Simulation summary

crystal  symmetry  functional  DOS within ~0.2 eV of EF [states/eV per atom]
tetragonal Hf3Si2  P4/mbm, tetragonal  WC  0.719
Hf2PdCu2  I4/mmm  HSE06  0.699